DFT results

## CoPb2I6 (C2/m, #12)
r²SCAN+rVV10 results
net magnetic moment: 0.3 μB/atom

## LaPt4Zn2 (I4/mmm, #139)
DFT (PBEsol) results
remark: without LO-TO splitting
highest zone-center phonon frequency: 208 cm-1

## MnSnF6 (Fm-3m, #225)
PET-OMat-S (machine-learned potential) results
remark: not the ground state
longitudinal speed of sound in a polycrystal: 5.561 km/s
transverse speed of sound in a polycrystal: 2.848 km/s
elastic Debye temperature: 365.4 K

## LuCuGa (P63/mmc)
HSE12s+SOC results
volume: 19 Å³/atom